DFT results

| Formula | System | Functional | Remark | E_vac − E_F [eV] |
|---|---|---|---|---|
| In6SSe2Te6 | 2D slab, at the lattice parameters of Sb6SSe2Te6 | DFT (PBEsol) | doubtful | 5.35 |
| Si | sheet | DFT (PBEsol) | - | 4.65 |